DFT results

r2SCAN on HSE06 geometries gives the carbon–carbon complex (C_{Si}–C_{i}) in 4H-carborundum (4H polytype, charge +1, spin 1/2, on the quasi-cubic site of Si, about Cs symmetry, nucleus: C with 1 C at 1.52 Å and 3 Si at 1.88 to 1.98 Å, 1.52 Å from the atom with the most spin, mean of 2 alike) (remark: in a test radical the isotropic part was over 25% off the all-electron value) an isotropic ¹³C hyperfine coupling a of -12.5 MHz and an axial ¹³C hyperfine coupling b (A∥ = a + 2b) of 3.37 MHz.
PBEsol on HSE06 geometries gives the magnesium–silicon complex (MgC–SiC) in C (carbon) (space group Fd-3m, cubic) (charge -1, spin 1/2, about Cs symmetry, nucleus: C with 4 C at 1.49 to 1.58 Å, 2.2 Å from the atom with the most spin, mean of 2 alike) an isotropic ¹³C hyperfine coupling a of 37.2 MHz, an axial ¹³C hyperfine coupling b (A∥ = a + 2b) of 1.39 MHz and a net spin on the atom (in its Voronoi cell) of 0.019 electrons.